Calculated properties

NiNb3 [No. 223], neutral niobium antisite on the nickel site (NbNi), 32 atoms per supercell by HSEsol → density of states N(E) averaged over approximately EF ± 0.4 eV 0.759 states/eV per atom
SnIrNb6 [No. 200], zinc at the tin position (ZnSn), 1-in-4 replacement by vdW-DF3-opt2 → density of states N(E) averaged over approximately EF ± 0.4 eV 1.035 states/eV per atom
Co3ZrSi2 [No. 12], neutral hydrogen in an interstitial position (H_i), 36 atoms per supercell by hybrid DFT (HSE06) → density of states N(E) averaged over approximately EF ± 0.4 eV 0.336 states/eV per atom
Al5Ag4Ni [No. 6], silicon at the aluminum position (SiAl) (site 1 of 5), 1-in-20 replacement by BEEF-vdW → density of states N(E) averaged over approximately EF ± 0.4 eV 0.311 states/eV per atom
Cu8U3ScSi8 [No. 107] by DFT (PBEsol) → density of states N(E) averaged over approximately EF ± 0.4 eV 1.097 states/eV per atom, spin polarization around the Fermi energy 64.57 %, largest local magnetic moment (spin contribution) 1.833 μB, ΔH_mix relative to UCu2Si2 (P4/nmm) and ScCu2Si2 (P4/nmm) 6.630 meV atom⁻¹
WPt4 [C2/m] by DFT (r2SCAN) → density of states N(E) averaged over approximately EF ± 0.4 eV 0.789 states/eV per atom
A15 Nb3Pt [Pm-3n], Ni substituting for Pt, 12.5% Ni by DFT (r2SCAN) (remark: doubtful: the average over energy may be far from the value at the Fermi level itself, and can even change the other way) → density of states N(E) averaged over approximately EF ± 0.4 eV 1.049 states/eV per atom
CuAgScY [No. 99], lithium at the copper position (LiCu), 1-in-8 replacement by BEEF-vdW → density of states N(E) averaged over approximately EF ± 0.4 eV 0.951 states/eV per atom
PdCo [No. 156], zinc at the cobalt position (ZnCo) (site 1 of 6), x_Zn = 16.7% by DFT (PBEsol) → density of states N(E) averaged over approximately EF ± 0.4 eV 1.044 states/eV per atom, spin polarization around the Fermi energy -44.90 %, total spin moment per cell 10 μB, largest local magnetic moment (spin contribution) 1.873 μB
PbTe2 [No. 140], bromine at the tellurium position (BrTe), 1-in-16 replacement by rSCAN → density of states N(E) averaged over approximately EF ± 0.4 eV 0.206 states/eV per atom
SiSn [No. 10], neutral silicon vacancy (VSi) (site 3 of 3), 24 atoms per supercell by DFT (r2SCAN) → density of states N(E) averaged over approximately EF ± 0.4 eV 0.219 states/eV per atom
dititanium nitride [No. 164], oxygen at the nitrogen position (ON), 1-in-9 replacement by DFT (r2SCAN) → density of states N(E) averaged over approximately EF ± 0.4 eV 0.728 states/eV per atom
La3Pt4Ga4 [C2/m], Zn substituting for Pt (6-fold site), 1 in 12 by DFT (PBEsol) → density of states N(E) averaged over approximately EF ± 0.4 eV 0.497 states/eV per atom
Pt5TiP [No. 123] by DFT (r2SCAN) → density of states N(E) averaged over approximately EF ± 0.4 eV 0.585 states/eV per atom
B20 nickel monosilicide [No. 198] by OFR2 → density of states N(E) averaged over approximately EF ± 0.4 eV 0.347 states/eV per atom
Cr3Mn5W4Ge2Si2 [No. 42] by DFT (PBEsol) → density of states N(E) averaged over approximately EF ± 0.4 eV 0.890 states/eV per atom, ΔH_mix relative to W2Mn4GeSi (P4/mmm) and W2Cr4GeSi (P4/mmm) 6.956 meV atom⁻¹
InAu2Pd [No. 119], magnesium at the indium position (MgIn), 1-in-8 replacement by DFT (r2SCAN) → density of states N(E) averaged over approximately EF ± 0.4 eV 0.323 states/eV per atom
Pd6YCa [No. 187], neutral yttrium interstitial (Y_i), 24 atoms per supercell by SOGGA → density of states N(E) averaged over approximately EF ± 0.4 eV 0.402 states/eV per atom
Al6GaP3As4 [No. 2], neutral gallium antisite on the arsenic site (GaAs) (next to 4 Al and 2 Ga), 28 atoms per supercell by DFT (PBEsol) → density of states N(E) averaged over approximately EF ± 0.4 eV 0.308 states/eV per atom
Nb2GaC MAX phase [P63/mmc], S substituting for C, 1 in 8 by DFT (r2SCAN) → density of states N(E) averaged over approximately EF ± 0.4 eV 0.440 states/eV per atom
Cu3Pd2 [No. 12], gold at the palladium position (AuPd), 1-in-12 replacement by DFT (PBEsol) → density of states N(E) averaged over approximately EF ± 0.4 eV 0.417 states/eV per atom
Ge2Si5C5Sn2 [No. 160] by r2SCAN+SOC → density of states N(E) averaged over approximately EF ± 0.4 eV 0.122 states/eV per atom
Mo3Ta2 [No. 166], neutral tantalum antisite on the molybdenum site (TaMo) (next to 4 Mo and 4 Ta), 35 atoms per supercell by WC → density of states N(E) averaged over approximately EF ± 0.4 eV 0.531 states/eV per atom
Sn3Fe4Ge [No. 123] by BEEF-vdW → density of states N(E) averaged over approximately EF ± 0.4 eV 0.806 states/eV per atom
SnIn4Ag3 [No. 156] by r2SCAN+SOC (remark: doubtful) → density of states N(E) averaged over approximately EF ± 0.4 eV 0.357 states/eV per atom
NbMn8Ru3 [P3m1], neutral Mn-on-Ru antisite (next to 12 Mn, 1 Nb and 3 Ru), 36-atom cell by DFT (r2SCAN) (remark: doubtful) → density of states N(E) averaged over approximately EF ± 0.4 eV 0.977 states/eV per atom, spin polarization around the Fermi energy 4.69 %, largest local magnetic moment (spin contribution) 3.654 μB
MnGaAl [P42/mmc], neutral Ga-on-Mn antisite, 24-atom cell by DFT (r2SCAN) → density of states N(E) averaged over approximately EF ± 0.4 eV 0.403 states/eV per atom, spin polarization around the Fermi energy -12.81 %, total spin moment per cell 12.72 μB, largest local magnetic moment (spin contribution) 2.536 μB
Ni3Pt3Fe2 [No. 22] by DFT (r2SCAN) → density of states N(E) averaged over approximately EF ± 0.4 eV 0.634 states/eV per atom, spin polarization around the Fermi energy -57.57 %, largest local magnetic moment (spin contribution) 3.425 μB
AuRh3La2 [No. 166], neutral gold vacancy (VAu), 24 atoms per supercell by DFT (LDA) → density of states N(E) averaged over approximately EF ± 0.4 eV 0.768 states/eV per atom
PdRh8 [No. 139], neutral boron in an interstitial position (B_i), 27 atoms per supercell by r2SCAN+D3(BJ) → density of states N(E) averaged over approximately EF ± 0.4 eV 1.366 states/eV per atom
WNbSi3C5 [No. 156], neutral carbon vacancy (VC) (site 3 of 5), 40 atoms per supercell by BEEF-vdW → density of states N(E) averaged over approximately EF ± 0.4 eV 0.341 states/eV per atom
Y2La3Se6 [No. 12], sulfur at the selenium position (SSe) (next to 3 Y), 1-in-18 replacement by rVV10 (remark: doubtful: it relaxed to a cell whose proportions differ from the given one's by over 8%) → density of states N(E) averaged over approximately EF ± 0.4 eV 0.377 states/eV per atom